Calculated properties

Task: estimate the r²SCAN result for SnP2O6F2 (P-3) (remark: doubtful).
Answer: hole eff. mass (directional harmonic avg.) 3.333 m_0

Task: estimate the r2SCAN+D3(BJ) result for a neutral Y self-interstitial (Y_i) in YZnGa5 (P4/mmm) (28-site supercell).
Answer: electronic DOS in a window of about ±0.4 eV centered on the Fermi energy 0.311 states/eV per atom

Q: What does r²SCAN give for substitutional Fe (Fe_Pt) in Pt (1/27 substitution) (remark: doubtful)?
A: The electronic DOS in a window of about ±0.4 eV centered on the Fermi energy is 1.213 states/eV per atom and the cell spin magnetic moment is 11.26 μ_B.

Q: What does r²SCAN give for Si on the Ga site (Si_Ga) in Hf4ZnGa (P4/mcc) (1/4 substitution)?
A: The lattice parameter a is 6.714 Å, the lattice constant c is 5.147 Å, the mean distance between the dopant and its 10 nearest neighbours is 2.772 Å and the relative change in volume per atom is -0.528 %.

Q: What does r²SCAN give for neutral antisite Zn on the Ag sublattice (Zn_Ag) in MgAgZn2 (I-4m2) (32-site supercell)?
A: The mean radial displacement of the defect's first coordination shell (positive outward) is -0.028 Å and the maximum atomic displacement in the host lattice is 0.065 Å.

Task: estimate the PBEsol0 result for a neutral H self-interstitial (H_i) in CsKPdH4 (I-4m2) (56-site supercell).
Answer: calculated widest gap in the density of states around EF 2.508 eV, calculated HOMO-LUMO energy gap ΔEHL 2.508 eV, cell spin magnetic moment 1 μ_B and largest single-site spin moment (m_max) 0.342 μ_B

Task: estimate the HSEsol result for CoNiB2 (Amm2).
Answer: electronic DOS in a window of about ±0.4 eV centered on the Fermi energy 0.301 states/eV per atom

Task: estimate the MACE-MPA-0 (machine-learned potential) result for Cr3W3B8 (P-1).
Answer: V/N 9 A^3/atom

Q: What does Stillinger-Weber (force field) give for the (010) surface of Hg3SSe2 (Cc) (19.3 Å film)?
A: The surface energy per unit area is 0.6 J/m².

Q: What does GGA-PBEsol give for AuZn4Ga (P4/mmm)?
A: The electronic DOS in a window of about ±0.2 eV centered on the Fermi energy is 0.223 states/eV per atom.

Q: What does GGA-PBEsol give for Cl on the O site (Cl_O) in NiPtO3 (R-3) (1/24 substitution) (remark: not the ground state)?
A: The cell spin magnetic moment is 15 μ_B and the largest single-site spin moment (m_max) is 1.448 μ_B.

Task: estimate the BEEF-vdW result for an ultrathin sheet of HfSn2S4Se2 (C2/m) (2L).
Answer: cleaving energy 0.2 J/m²

Task: estimate the DFT-LDA result for Mg3Au2In (P4/mmm).
Answer: lowest zone-center optical phonon frequency (negative if imaginary) 56.83 cm^-1

Q: What does r²SCAN give for Ni3Cu (11-20) (R-3m) (7.4 Å thick)?
A: The net magnetic moment μ is 0.5 μB/atom.

Q: What does r²SCAN give for Sr3Ta2TiO9 (P-3m1)?
A: The lattice parameter a is 5.650 Å and the lattice constant c is 6.924 Å.

Task: estimate the HSE result for Nb6VPd (100) (I4/mmm) (6.9 Å thick) (remark: doubtful: it includes the strain energy of another functional's geometry).
Answer: surface energy per unit area 2.4 J/m²